{"formula": "amorphous phase of InGaZnO4 (270 K/ps quench)", "case": "O atom (bonded to 2 Ga and 1 Zn; 2.48 Å from the defect) at an O vacancy holding two H (charge 0; as two H on metals; the missing O was bonded to 1 In, 1 Ga and 2 Zn; nearest metals Ga at 1.8 Å, Zn at 2.0 Å, In at 2.2 Å, Zn at 2.3 Å and In at 3.6 Å)", "xc": "r2SCAN meta-GGA", "remark": "not checked against measurements; a learned potential made the glass; with the core hole its sign may differ", "initial-state O 1s binding-energy shift (relative to its element's mean in the defect-free film) [eV]": 0.48, "initial-state O 1s binding-energy shift (relative to the same atom without the defect) [eV]": 0.01}